Simulation summary

[r²SCAN] InGaZnO₄ (amorphous, quench rate = 270 K/ps), O atom (bonded to 2 In and 1 Ga; 3.62 Å from the defect) at an O vacancy (charge 0; the missing O was bonded to 2 In and 1 Ga; nearest metals In at 1.7 Å, In at 2.1 Å, Ga at 2.4 Å, Ga at 3.1 Å and Ga at 3.4 Å) (remark: such values missed their lab check; a learned potential made the glass; the structure isn't a minimum in HSE06): ¹⁷O C_Q = 5.51 MHz, quadrupolar asymmetry parameter η_Q = 0.12